First-principles data

W2TiReS8 (P3m1) | PBE+D3(BJ) | formation energy from the elements: -0.9 eV per atom